Simulation summary

## Cu(100) [Fm$\bar{3}$m]/PdSe$_2$(001) [Pbca]
r2SCAN+rVV10 with HSE06 band edges results
remark: this method failed a lab check: a barrier's change between two metals on one substrate
hole injection barrier: 0.34 eV

## TaNi$_2$/6H-SiC(000$\bar{1}$) interface
r2SCAN meta-GGA results
interfacial energy per unit area (γ$_{int}$): 1.64 J m-2

## CdSe(110) [F$\bar{4}$3m]/As$_2$Se$_3$(010) [P2$_1$/c] heterojunction
r2SCAN+rVV10 with HSE06 band edges results
valence band offset ΔE$_v$ (positive if lower in the substrate): -0.08 eV
conduction band offset ΔE$_c$ (positive if lower in the substrate): -0.66 eV

## LaAlO$_3$(110) [Pm$\bar{3}$m]/ZnS(110) [F$\bar{4}$3m] heterojunction
r2SCAN+rVV10 with HSE06 band edges results
valence band offset ΔE$_v$ (positive if lower in the substrate): -2.05 eV
conduction band offset ΔE$_c$ (positive if lower in the substrate): -0.59 eV

## Cmcm ZrSi2(010) on P-43m Cu3VS4(100)
r2SCAN+rVV10 with HSE06 band edges results
remark: this method failed a lab check: a barrier's change between two metals on one substrate
electron injection barrier: 0.59 eV
hole injection barrier: 1.41 eV

## BaSi$_6$/4H-SiC(000$\bar{1}$) interface
r2SCAN with HSE06 band edges results
remark: this method failed its lab check
electron injection barrier: 1.82 eV
hole injection barrier: 1.32 eV

## a-ZrO$_2$–Ti$_3$Be interface
r2SCAN with HSE06 band edges results
remark: a learned potential made the glass; doubtful
hole injection barrier: 4.141 eV

## Se in place of Si at the interface of ScSi(010) on Si(001), 1.69×10¹⁴ per cm²
r2SCAN meta-GGA results
remark: the Fermi level reaches a band edge; a lone dopant may differ; an idealized interface; this method failed its lab check
electron Schottky barrier height shift, doped minus undoped: 0.04 eV

## a-Al$_2$O$_3$–IrNi interface
r2SCAN meta-GGA results
remark: a learned potential made the glass
work function Φ of the detached electrode: 4.717 eV
unrelaxed work of separation: 1.596 J m-2

## CaF$_2$(110) [Fm$\bar{3}$m]/Sr$_3$BiN(110) [Pm$\bar{3}$m] heterojunction
r2SCAN+rVV10 with HSE06 band edges results
valence band offset ΔE$_v$ (positive if lower in the substrate): -7.15 eV
conduction band offset ΔE$_c$ (positive if lower in the substrate): 1.62 eV

## BaTiO$_3$/La$_{0.5}$Y$_{0.5}$Al$_{0.25}$In$_{0.75}$O$_3$ interface on a (001) La$_{0.5}$Y$_{0.5}$Al$_{0.25}$In$_{0.75}$O$_3$ substrate
a dielectric-dependent hybrid + SOC results
remark: this method failed a lab check: barrier for electrons
conduction band offset ΔE$_c$ (positive if lower in the first layer): 1.930 eV

## epitaxial SrZrO$_3$ on a Ge(100) substrate, with 0 added O atoms
r2SCAN with dielectric-dependent hybrid r2SCAN band edges results
remark: this method failed its lab check
valence band offset ΔE$_v$ (positive if lower in the insulator): 3.77 eV
internal photoemission threshold: 2.64 eV